DFT results

We ran ωB97X-D3(BJ) on gaseous RhH2F⁺ (quartet, rearranged, cation of: fluorodihydridorhodium) (remark: a ground state's spin is unsure) and found that its shortest Rh–H distance is 1.945 Å and its Rh–F distance is 1.819 Å.